First-principles data

At the DFT-r2SCAN level, ZnAl2SnN4 (Pc) shows a total magnetic moment per atom of 0.00 μ_B/atom.
At the r2SCAN+rVV10 level, Cs₃Sb₂Br₉ (cesium antimony bromide) (P3̄m1) shows an E_f of -1.35 eV/atom.
At the r2SCAN+rVV10 level, AuPtTh (P6̄m2) shows an average volume per atom of 21.9 Å^3/atom.
According to r2SCAN+rVV10, Pb₂Se₁₁ (P2₁) has an average volume per atom of 28.0 Å^3/atom.
At the DFT-r2SCAN level, RuZr₅Sb₃(101̄0) surface (P6₃/mcm) shows a work function Φ of 3.95 eV.
At the Boltzmann equation in r2SCAN+U level, CoCrB₂O₆ (R3̄) (temperature: 300) (remark: without scattering by spins) shows a κl,avg at room temperature from r²SCAN+U of 47.4 W/m·K, a smallest principal value of the lattice thermal conductivity tensor at room temperature from the Boltzmann transport equation with r²SCAN+U of 42.70 W/m·K and a ratio of maximum to minimum directional lattice thermal conductivity at room temperature from the Boltzmann transport equation with r2SCAN+U of 1.17.
According to DFT-r2SCAN, the (210) surface of MgAl2SiAs4 (Pmn21) has a surface energy per unit area of 0.70 J/m2.
According to DFT-r2SCAN, the (111) surface of Ir3In3Ge4 (Im-3m) has a surface energy per unit area of 0.97 J/m2.
At the DFT-r2SCAN level, Cu2CdSnSe2S2 (C2) shows an average volume per atom of 22.8 Å^3/atom.
According to DFT-r2SCAN, Al₆IrCo (P6̄m2) has an E_f of -0.54 eV/atom.
According to r2SCAN+rVV10, Ga₄GeSiTe₂ (I4̄2m) has a ρ_calc of 5.11 g/cc, a formation energy ΔEcp relative to the most competing phases of 25 meV per atom and an atomisation energy per atom of 3.44 eV/atom.
According to DFT-r2SCAN, W₄Ta₅B₂ (Pmmn) has a total magnetic moment per atom of 0.00 μ_B/atom.
At the DFT-HSE06 level, delafossite CuYO₂ (R3̄m) shows a maximum phonon frequency ω_max at Γ (HSE06, no NAC) of 673 cm-1, a HSE06 integrated intensity of the strongest infrared band of 1396 km/mol per formula unit, a total IR intensity per unit volume (HSE06) of 36.10 km/mol per Å³, a relative contribution of the most intense peak to the total infrared intensity at the HSE06 level of 63 % and a position of the strongest IR peak (HSE06) of 325 cm-1.
According to first-order quasi-harmonic phonons in HSE06 (with r2SCAN's k-mesh correction), Si3PON5 (P21) has a HSE06 volume at room temperature including vibrational effects of 11.62 Å^3/atom and a HSE06 share of the thermal expansion from γ > 0 modes offset by γ < 0 modes at room temperature of 31 %.
According to PBEsol, for the best-conducting or the mean polarisation, Ag₂LaCaO₄ (P4/mmm) (wavelength: 633, thickness: 10) has a lowest plasmon energy (best-conducting or mean polarization) of 1.80 eV and an interband onset energy (interband ε₂ = 1, best-conducting or average polarisation) of 2.28 eV.
At the r2SCAN+rVV10 level, AlIn₄Cd₃(100) surface (I4/mmm) shows a work function Φ of 4.06 eV.